## ZrPtSi (space group Pnma, #62), (010) slab, 3.9 Å thick film
PBE results
surface energy σ: 2.10 J/m^2

## ordered Ga₀.₅Al₀.₅Sb (space group R3m, #160), (112̄0) slab, 8.7 Å thick film
PBEsol results
surface energy σ: 0.59 J/m^2